Calculated properties

* ordered Hf0.5Zr0.5InN2 (Imma): BEEF-vdW (remark: doubtful: it includes the strain energy of another functional's geometry) energy of mixing from HfInN2 and ZrInN2 in the P4/nmm structure -1.781 meV/atom